We ran DFT-LDA on ZrTiPd2Si2 (R3m, #160) and found that its harmonic mean of the directional hole effective masses is 0.785 m_0. We ran DFT (r2SCAN) on Li5HF4 (R-3m, #166) (+3% isotropic strain within the (0001) plane) and found that its harmonic mean of the directional hole effective masses is 1.684 m_0, its strain energy per atom is 6.124 meV/atom and its half-trace of the in-plane stress tensor (compression negative) is 4.684 GPa. When AuH4WNTe4 (I-4, #82) is calculated with rev-vdW-DF2, the harmonic mean of the directional hole effective masses is 0.817 m_0. We ran DFT (PBEsol) on Pb4Mg2Se5Te (P-3m1, #164) (+2.4% biaxial strain parallel to (11-20), zero out-of-plane strain) and found that its harmonic mean of the directional hole effective masses is 0.155 m_0, its strain energy per atom is 11.44 meV/atom and its half-trace of the in-plane stress tensor (compression negative) is 2.706 GPa. We ran DFT (PBEsol) on Ag2I4BrCl (Pm, #6) and found that its harmonic mean of the directional hole effective masses is 0.905 m_0. We ran optB88-vdW on C6F4Cl2 (P2_1/c, #14) (remark: doubtful) and found that its harmonic mean of the directional hole effective masses is 5.236 m_0. We ran DFT (PBEsol) on SrTiO3 (P4mm) (remark: doubtful) and found that its harmonic mean of the directional hole effective masses is 1.171 m_0. When Cd3Zn2STe4 (Cm, #8) (external pressure of 3 GPa) is calculated with GLLB-SC, the harmonic mean of the directional hole effective masses is 0.242 m_0. We ran PBEsol+D3 on thiogallate-type cadmium aluminum sulfide (remark: doubtful) and found that its harmonic mean of the directional hole effective masses is 1.879 m_0. When Cu4CoSn2S7 (C2, #5) is calculated with DFT (r2SCAN) (remark: not the ground state; doubtful: the gap is so narrow that the bands may be inverted), the harmonic mean of the directional hole effective masses is 0.180 m_0. When Ta2MoO8 (Cmm2) is calculated with GLLB-SC, the harmonic mean of the directional hole effective masses is 2.552 m_0. When Sc2VAsO8 (I-4, #82) (+2% uniaxial deformation along [001], cell otherwise fixed) is calculated with DFT (PBEsol) (remark: doubtful), the harmonic mean of the directional hole effective masses is 2.470 m_0. When Hf3S3Se2Te (Cm) is calculated with r²SCAN+D3(BJ) (remark: doubtful: the gap is so narrow that the bands may be inverted), the harmonic mean of the directional hole effective masses is 0.448 m_0. When RbKLiSb (P-6m2) is calculated with DFT (r2SCAN), the harmonic mean of the directional hole effective masses is 0.742 m_0. When In2GaPAs2 (Pm, #6) is calculated with DFT (r2SCAN) (remark: doubtful: the gap is so narrow that the bands may be inverted), the harmonic mean of the directional hole effective masses is 0.082 m_0. We ran r²SCAN+rVV10 on C10H18Br2N4S2Sn (P-1, #2) (uniaxially strained by -2.4% along [010]) (remark: doubtful: the cells may differ in a second way, such as a distortion that only some of them made, so their differences needn't come from the stated change) and found that its harmonic mean of the directional hole effective masses is 3.470 m_0. When LiSc2BiO6 (R3, #146) (-1.5% isotropic strain within the (0001) plane) is calculated with BEEF-vdW, the harmonic mean of the directional hole effective masses is 2.074 m_0, the strain energy per atom is 4.741 meV/atom and the half-trace of the in-plane stress tensor (compression negative) is -3.882 GPa. We ran r²SCAN+rVV10 on C5H5N3O (P-1) (remark: doubtful) and found that its harmonic mean of the directional hole effective masses is 2.151 m_0. We ran TASK on AsS (arsenic(II) sulfide) (C2/c, #15) (external pressure of 3 GPa) and found that its harmonic mean of the directional hole effective masses is 0.610 m_0. We ran DFT-LDA on C8H7BrO2 (P-1, #2) (external pressure of 2 GPa) (remark: doubtful) and found that its harmonic mean of the directional hole effective masses is 2.346 m_0. We ran mTASK on TeSe3O (P1, #1) (uniaxially strained by +3% along [010]) and found that its harmonic mean of the directional hole effective masses is 0.827 m_0. When Föppl-structure dilithium peroxide (uniaxially strained by +0.75% along [1-100]) is calculated with DFT (r2SCAN) (remark: doubtful), the harmonic mean of the directional hole effective masses is 2.716 m_0. We ran WC on Li2GeTe3 (P1, #1) (remark: doubtful) and found that its harmonic mean of the directional hole effective masses is 0.809 m_0. When CdZnTe2 (P-4m2) (+1% uniaxial strain along [110]) is calculated with GLLB-SC, the harmonic mean of the directional hole effective masses is 0.221 m_0.